Computed values

compound	case	functional	remark	nuclear quadrupole coupling constant C_Q of ¹⁷O [MHz]
InGaZnO$_{4}$ (amorphous, low density, 5.24 g/cm³)	O atom (bonded to 1 Ga and 2 Zn at 1.82 to 1.96 Å), quenched structure 3, no defects	LAK on r²SCAN geometries	such values missed their lab check; a learned potential made the glass	4.21